Calculated properties

With r2SCAN, we obtain for PbHfF6 (space group Cmme, orthorhombic) a density of 7.44 g/cm3, an E_hull (compound itself excluded from the hull) of -15 meV/atom and a cohesive energy Ec of 5.35 eV per atom.